(101) surface of α-cristobalite SiO2 with 4.9 Q³ silanols/nm², band of the bend of OH bonded to Hf (mixed with the bend of OH bonded to Hf and Si; one mode per cell) at the reacting site after the step Hf-O-H* + Hf(NMe2)4 → Hf-O-Hf(NMe2)3* + HNMe2 (earlier: HfCl4 binds at O-H and loses Cl as HCl, then H2O replaces the grafted group's Cl with OH, releasing HCl (three times)), 1.6 nm² supercell by r2SCAN+rVV10 (remark: the product may have lower forms; less sure, as it couples to atoms that were held) -> proportion of the band due to the named motion 54 %